HfO2:Sr (3.12 cat%) in the monoclinic P21/c phase with compensating V_O on 1.56% of sites, epitaxial constraint: polar phase (111), biaxial strain -2%, orientation of lowest energy for this phase, 1 SQS, Hf31SrO63 / r2SCAN+rVV10 (remark: the monoclinic phase is strongly distorted) / effective coordination number of Sr: 5.9 / mean bond length of Sr: 2.399 Å / effective coordination number of Hf: 6.3 / mean bond length of Hf: 2.107 Å / effective coordination number of O: 3.2 / mean bond length of O: 2.113 Å